{"compound": "Ga2Al2N3P", "space_group": "Cmm2", "system": "+1% biaxial strain in the (001) plane", "method": "HSE06 hybrid DFT", "calculated band gap E_g [eV]": 0.93}
{"compound": "InAlGaP3", "space_group": "Cc", "method": "DFT (PBEsol)", "remark": "doubtful", "electron effective mass m* [m_0]": 0.35}
{"compound": "Cd4Zn2SeS3Te2", "space_group": "C2", "method": "Stillinger-Weber (force field)", "cell volume per atom [Å³ per atom]": 26.2}
{"compound": "rock-salt CaO", "space_group": "Fm-3m", "method": "r2SCAN meta-GGA", "lattice constant a [Å]": 4.795, "mass density [g/cm3]": 3.379, "average nearest-neighbor distance [Å]": 2.397, "shortest O–neighbor distance in the first coordination shell [Å]": 2.397, "longest O–neighbour distance in the first coordination sphere [Å]": 2.397, "experimental value": "a = 4.807 Å (lime, rock-salt), density 3.35 g/cm³ (theoretical density)"}